originally adsorbate-free Si(100) with buckled dimer rows in p(2×2) order, with 5.1 HCl nm⁻² added by adsorption, cell area 1.18 nm² | HSE06//r2SCAN+rVV10 (remark: a rebuilt layer, which a real surface needn't reach; r2SCAN+rVV10 missed its lab check on level shifts) | E$_v$ of the slab relative to E$_{vac}$ -6.35 eV | E$_{CBM}$ − E$_{vac}$ of the slab -4.51 eV